DFT results

Crystal; Symmetry; Theory; Result
orthorhombic Sn3Sc4Mg2Si; Amm2, #38; DFT (r2SCAN); average distance from Si to its 9 nearest neighbors 2.857 angstrom
monoclinic NiRu3Zr2SiGe2; Pm, #6; DFT (r2SCAN); "average distance from Si to its 9 nearest neighbors 2.581 angstrom; average distance from Ge to its 9 nearest neighbors 2.653 angstrom"